Compound	Symmetry	Case	Theory	Remark	Result
AlRhNiZn	Imm2	-	HSE06	-	calculated energy band gap 0.00 eV
Hf5S6Ti	P-62m	+1% (0001) biaxial strain	r2SCAN-L	-	average DOS within approximately ±0.4 eV of the Fermi level 0.147 states/eV per atom; total energy per atom referenced to zero strain 2.391 meV atom⁻¹; average in-plane normal stress (+ tensile, − compressive) 2.652 GPa
CTaV	Cm	-	HISS	-	calculated energy band gap 0.00 eV
BiHf2Ir2Sb	P-4m2	-	PBEsol	doubtful: the gap is so narrow that the bands may be inverted	me* 0.06 m0